{"formula": "bixbyite O3Y2", "case": "Ca_{Y} defect, on the 8a site with 6 O neighbours at a mean 2.28 Å", "xc": "DFT (r2SCAN)", "Bader charge of the Ca atom (defect charge +1) [e]": 1.58}